First-principles data

gaseous ScH(iPr)2, name: hydridodiisopropylscandium; binary-encounter-Bethe (BEB) theory on G0W0 levels//ωB97X-D3(BJ) (remark: not checked against measurements); total electron impact ionisation cross-section at 50 eV 22.8 Å²; total electron impact ionisation cross-section at 70 eV 23.7 Å²; total electron impact ionisation cross-section at 100 eV 22.7 Å²; total electron impact ionisation cross-section at 200 eV 17.6 Å²; total electron impact ionisation cross-section at 500 eV 10.2 Å²; total electron impact ionisation cross-section at 1000 eV 6.12 Å²
gaseous Sn(NMe2)2, name: bis(dimethylamido)tin; binary-encounter-Bethe (BEB) theory on G0W0 levels//ωB97X-D3(BJ) (remark: not checked against measurements); total electron impact ionisation cross-section at 50 eV 21.5 Å²; total electron impact ionisation cross-section at 70 eV 22.2 Å²; total electron impact ionisation cross-section at 100 eV 21.3 Å²; total electron impact ionisation cross-section at 200 eV 16.5 Å²; total electron impact ionisation cross-section at 500 eV 9.49 Å²; total electron impact ionisation cross-section at 1000 eV 5.70 Å²
gaseous IrCp(C2H4), name: (cyclopentadienyl)(ethylene)iridium; binary-encounter-Bethe (BEB) theory on G0W0 levels//ωB97X-D3(BJ) (remark: not checked against measurements); total electron impact ionisation cross-section at 50 eV 25.7 Å²; total electron impact ionisation cross-section at 70 eV 26.6 Å²; total electron impact ionisation cross-section at 100 eV 25.5 Å²; total electron impact ionisation cross-section at 200 eV 20.0 Å²; total electron impact ionisation cross-section at 500 eV 11.6 Å²; total electron impact ionisation cross-section at 1000 eV 7.01 Å²
gaseous Ru(PhEt)(cod), name: (1,5-cyclooctadiene)(ethylbenzene)ruthenium; binary-encounter-Bethe (BEB) theory on G0W0 levels//ωB97X-D3(BJ) (remark: not checked against measurements); total electron impact ionisation cross-section at 50 eV 50.2 Å²; total electron impact ionisation cross-section at 70 eV 52.1 Å²; total electron impact ionisation cross-section at 100 eV 50.1 Å²; total electron impact ionisation cross-section at 200 eV 39.1 Å²; total electron impact ionisation cross-section at 500 eV 22.7 Å²; total electron impact ionisation cross-section at 1000 eV 13.7 Å²
gaseous Cu(acac)(CNMe), name: (acetylacetonato)(methyl isocyanide)copper; binary-encounter-Bethe (BEB) theory on G0W0 levels//ωB97X-D3(BJ) (remark: not checked against measurements); total electron impact ionisation cross-section at 50 eV 25.0 Å²; total electron impact ionisation cross-section at 70 eV 27.1 Å²; total electron impact ionisation cross-section at 100 eV 27.2 Å²; total electron impact ionisation cross-section at 200 eV 22.9 Å²; total electron impact ionisation cross-section at 500 eV 14.4 Å²; total electron impact ionisation cross-section at 1000 eV 9.03 Å²
gaseous InMe2(Me-amd), name: (N,N'-dimethylacetamidinato)dimethylindium; binary-encounter-Bethe (BEB) theory on G0W0 levels//ωB97X-D3(BJ) (remark: not checked against measurements); total electron impact ionisation cross-section at 50 eV 25.9 Å²; total electron impact ionisation cross-section at 70 eV 27.3 Å²; total electron impact ionisation cross-section at 100 eV 26.6 Å²; total electron impact ionisation cross-section at 200 eV 21.3 Å²; total electron impact ionisation cross-section at 500 eV 12.6 Å²; total electron impact ionisation cross-section at 1000 eV 7.70 Å²
gaseous GeMe, name: methylgermanium; binary-encounter-Bethe (BEB) theory on G0W0 levels//ωB97X-D3(BJ) (remark: not checked against measurements); total electron impact ionisation cross-section at 50 eV 7.83 Å²; total electron impact ionisation cross-section at 70 eV 7.71 Å²; total electron impact ionisation cross-section at 100 eV 7.07 Å²; total electron impact ionisation cross-section at 200 eV 5.17 Å²; total electron impact ionisation cross-section at 500 eV 2.85 Å²; total electron impact ionisation cross-section at 1000 eV 1.69 Å²
gaseous Cu(acac)(NMe3), name: (acetylacetonato)(trimethylamine)copper; binary-encounter-Bethe (BEB) theory on Hartree-Fock orbitals with an ωB97M-V threshold (remark: not checked against measurements; its ionization threshold is unsure); total electron impact ionisation cross-section at 50 eV 24.2 Å²; total electron impact ionisation cross-section at 70 eV 26.7 Å²; total electron impact ionisation cross-section at 100 eV 27.0 Å²; total electron impact ionisation cross-section at 200 eV 22.9 Å²; total electron impact ionisation cross-section at 500 eV 14.4 Å²; total electron impact ionisation cross-section at 1000 eV 9.00 Å²
gaseous W(CO)5(NCMe), name: (acetonitrile)pentacarbonyltungsten; binary-encounter-Bethe (BEB) theory on G0W0 levels//ωB97X-D3(BJ) (remark: not checked against measurements); total electron impact ionisation cross-section at 50 eV 26.7 Å²; total electron impact ionisation cross-section at 70 eV 28.8 Å²; total electron impact ionisation cross-section at 100 eV 28.6 Å²; total electron impact ionisation cross-section at 200 eV 23.6 Å²; total electron impact ionisation cross-section at 500 eV 14.3 Å²; total electron impact ionisation cross-section at 1000 eV 8.79 Å²
gaseous YH, name: yttrium monohydride; binary-encounter-Bethe (BEB) theory on G0W0 levels//ωB97X-D3(BJ) (remark: not checked against measurements); total electron impact ionisation cross-section at 50 eV 7.69 Å²; total electron impact ionisation cross-section at 70 eV 7.21 Å²; total electron impact ionisation cross-section at 100 eV 6.40 Å²; total electron impact ionisation cross-section at 200 eV 4.54 Å²; total electron impact ionisation cross-section at 500 eV 2.48 Å²; total electron impact ionisation cross-section at 1000 eV 1.46 Å²
gaseous SnH2(tBu), name: (tert-butyl)dihydridotin; binary-encounter-Bethe (BEB) theory on G0W0 levels//ωB97X-D3(BJ) (remark: not checked against measurements); total electron impact ionisation cross-section at 50 eV 16.8 Å²; total electron impact ionisation cross-section at 70 eV 17.2 Å²; total electron impact ionisation cross-section at 100 eV 16.3 Å²; total electron impact ionisation cross-section at 200 eV 12.4 Å²; total electron impact ionisation cross-section at 500 eV 7.02 Å²; total electron impact ionisation cross-section at 1000 eV 4.20 Å²
gaseous Rh(C2H4), name: (ethylene)rhodium; binary-encounter-Bethe (BEB) theory on G0W0 levels//ωB97X-D3(BJ) (remark: not checked against measurements); total electron impact ionisation cross-section at 50 eV 14.5 Å²; total electron impact ionisation cross-section at 70 eV 15.0 Å²; total electron impact ionisation cross-section at 100 eV 14.4 Å²; total electron impact ionisation cross-section at 200 eV 11.4 Å²; total electron impact ionisation cross-section at 500 eV 6.71 Å²; total electron impact ionisation cross-section at 1000 eV 4.07 Å²
gaseous GeMe3, name: trimethylgermanium; binary-encounter-Bethe (BEB) theory on G0W0 levels//ωB97X-D3(BJ) (remark: not checked against measurements); total electron impact ionisation cross-section at 50 eV 13.6 Å²; total electron impact ionisation cross-section at 70 eV 13.9 Å²; total electron impact ionisation cross-section at 100 eV 13.2 Å²; total electron impact ionisation cross-section at 200 eV 10.0 Å²; total electron impact ionisation cross-section at 500 eV 5.68 Å²; total electron impact ionisation cross-section at 1000 eV 3.39 Å²
gaseous Ir(CO)4, name: tetracarbonyliridium; binary-encounter-Bethe (BEB) theory on G0W0 levels//ωB97X-D3(BJ) (remark: not checked against measurements); total electron impact ionisation cross-section at 50 eV 16.3 Å²; total electron impact ionisation cross-section at 70 eV 17.8 Å²; total electron impact ionisation cross-section at 100 eV 17.9 Å²; total electron impact ionisation cross-section at 200 eV 15.1 Å²; total electron impact ionisation cross-section at 500 eV 9.30 Å²; total electron impact ionisation cross-section at 1000 eV 5.76 Å²